First-principles data

| formula | symmetry | system | functional | remark | result |
|---|---|---|---|---|---|
| silicon | - | Au_Si–F_i complex, N↑ − N↓ equivalent to 0 μB at q = +2 and 1 μB at q = +1 | hybrid DFT (HSE06) | it has rearranged away from the named sites; such barriers missed their lab check, and real ones can be far lower | Marcus electron-capture barrier, q = +2 1.91 eV; ΔE_b for hole capture, q = +1 (classical, from potential energy curves along the configuration coordinate) 0.00 eV; Marcus hole-capture barrier, q = +1 0.00 eV |
| polar orthorhombic hafnia | No. 29 | V_Hf center, N↑ − N↓ equivalent to 0 μB at q = 0 and 1 μB at q = -1 | hybrid DFT (HSE06) | the same atoms are lower as another defect; a lower electronic state was found; the carrier changes its orbital on the way; one vibration describes it poorly; such barriers missed their lab check, and real ones can be far lower | Marcus electron-capture barrier, q = 0 0.11 eV; ΔE_b for hole capture, q = -1 (classical, from potential energy curves along the configuration coordinate) 0.37 eV; Marcus hole-capture barrier, q = -1 0.21 eV |
| β-gallium(III) oxide | - | V_O–H_i complex, at the O site with 3 Ga neighbors (average distance 1.91 Å), spin moment 1 μB in the +2 charge state and 0 μB in the +1 charge state, with the +2 charge state in a metastable structure | HISS | one charge is never the lowest (negative U); the pair isn't bound at some charges; the host also self-traps holes; from an extrapolated curve; such barriers missed their lab check, and real ones can be far lower | Marcus hole-capture barrier, q = +1 0.16 eV |
| 4H-SiC | P63mc | As on Si's site next to a vacancy of C, on the hexagonal site of C and the hexagonal site of Si, net spin 0 μB at charge +1 and 1 μB at charge 0 | HISS | the carrier changes its orbital on the way; such barriers missed their lab check, and real ones can be far lower | Marcus electron-capture barrier, q = +1 0.20 eV; Marcus hole-capture barrier, q = 0 1.19 eV |
| beta-silicon nitride | No. 176 | Se_N center, 3-fold Si-coordinated N site, mean distance 1.74 Å, total magnetic moment 1 μB for q = -2 and 0 μB for q = -3 | HISS | it has rearranged away from the named sites; one charge is never the lowest (negative U); the carrier changes its orbital on the way; one vibration describes it poorly; such barriers missed their lab check, and real ones can be far lower | Marcus electron-capture barrier, q = -2 0.01 eV |
| gallium(III) nitride | - | Sn_Ga–V_Ga complex, N↑ − N↓ equivalent to 2 μB at q = 0 and 1 μB at q = -1 | DD-r²SCAN | such barriers missed their lab check, and real ones can be far lower | Marcus electron-capture barrier, q = 0 0.59 eV; Marcus hole-capture barrier, q = -1 0.55 eV |
| alpha-quartz silicon dioxide | No. 154 | P_O center, N↑ − N↓ equivalent to 1 μB at q = +2 and 2 μB at q = +1, higher-lying local minimum at q = +1 | hybrid DFT (HSE06) | it has rearranged away from the named sites; other motions may carry the capture; the carrier changes its orbital on the way; one vibration describes it poorly; such barriers missed their lab check, and real ones can be far lower | Marcus hole-capture barrier, q = +1 0.01 eV |